Simulation summary

## a-HfO$_{2}$ with a surface OH coverage of 6.7 per nm², reaction MoCl5 → MoCl4* + Cl* at a full inhibitor layer of trimethoxy(propyl)silane (bound by Si(nPr)(OMe)3 + H* → SiC5H13O2* + CH4O; 2.5 per nm²), 1.19 nm² slab cell, gas phase at 10 Pa
transition-state theory on r2SCAN+rVV10 results
remark: not checked against measurements; from a constrained structure, not a true saddle; one patch of a glass that a learned potential made; with estimated vibrations
activation energy of the reaction from the adsorbed state, from the local Arrhenius slope at 400 °C: 1.29 eV
log10 of the first-order pre-exponential factor for reaction of the adsorbed species in s⁻¹ at 400 °C: 10.7
lg(k/s⁻¹) for the reaction starting from the adsorbed state, 400 °C: 1.0
lg of the reactive collision probability at the surface at 400 °C: -11.7